Computed values

formula & space group & method & remark & result \\
\hline
orthorhombic MgRuZn$_{4}$ & Immm & r2SCAN & - & λ$_{dip}$ (reflectance) 670 nm; reflectance at the local minimum of the reflection spectrum 46 % \\
BaPdZnGa2 & I-4m2 & r2SCAN & - & intraband plasma frequency 4.44 eV; v$_{F}$,rms 6.53 ×10⁵ m/s; electrical resistivity times electron MFP 17.7 ×10⁻¹⁶ Ω m²; min. plasma freq. 4.29 eV; ω$_{p}$,max 4.51 eV; electrical resistivity times electron mean free path (ρ·λ) for transport along the best axis 15.6 ×10⁻¹⁶ Ω m² \\
monoclinic CaNF & C2/m & r2SCAN & - & smallest nitrogen–nitrogen separation d$_{min}$ 1.27 Å; distance between the nearest calcium and fluorine atoms 2.33 Å \\
orthorhombic SrAgSn$_{2}$ & Cmcm & r2SCAN & - & atomic volume 27.9 Å³ per atom \\
monoclinic Ba$_{3}$CuRu$_{2}$O$_{9}$ & C2/m & r2SCAN & - & atomic volume 13.1 Å³ per atom \\
VMo3Se8 & P-6m2 & r²SCAN+rVV10 & - & DOS at E$_{F}$ 0.046 per eV per atom \\
monoclinic C$_{10}$H$_{10}$Cu$_{2}$O$_{12}$ & P2$_{1}$/c & r²SCAN+rVV10 shifted to the HSE06 gap & - & direct absorption onset at α = 1 μm⁻¹ 3.76 eV; calculated absorption onset relative to the band gap 0.02 eV; direct absorption onset at α = 10 μm⁻¹ 3.84 eV; optical absorption coefficient for vertical transitions at a wavelength of 589 nm 0.00 per μm; ideal solar conversion efficiency of a 0.5 micron thick PV cell without phonon-assisted absorption 0.4 % \\
Sr2Sn & Fm-3m & r2SCAN & - & electron effective mass m$_{n}$* (density of states) 1.2 m_e; conduction-band effective DOS at room temperature 3.3e+19 per cm³; spacing of the two lowest CBs 1.04 eV; hole eff. mass 1.7 m_e; hole DOS mass m$_{dh}$ 7.5 m_e; 300 K effective density of valence-band states N$_{V}$ 5.2e+20 per cm³ \\
tetragonal RbLaSi(CN$_{2}$)$_{4}$ & I-4 & r2SCAN & elastically unstable & stiffness matrix element C$_{11}$ 29.5 GPa; stiffness matrix element C$_{12}$ 22.4 GPa; stiffness matrix element C$_{13}$ 1.9 GPa; stiffness matrix element C$_{33}$ 69.4 GPa; stiffness matrix element C$_{44}$ 12.8 GPa; stiffness matrix element C$_{66}$ 42.1 GPa \\
tetragonal BaSr$_{3}$Pt & I4mm & r²SCAN+rVV10 & - & real part of the dielectric function at 633 nm -5.8; ε$_{2}$ at 633 nm 8.3 \\
cubic ScHfPtZn & F-43m & r2SCAN & metallic, and in good metals electrons carry most of the heat & ratio of bulk modulus to shear modulus 3.22; longitudinal sound velocity 4.15 km s⁻¹; transverse elastic wave velocity v$_{t}$ 1.95 km s⁻¹; mean sound velocity v$_{m}$ 2.19 km s⁻¹; θ$_{Debye}$ 249 K; minimum lattice thermal conductivity κ$_{min}$ 0.65 W/(m K) \\
monoclinic K$_{3}$Ce$_{2}$YSe$_{6}$ & C2/m & HSE06 & - & calculated minimum direct band gap 3.19 eV \\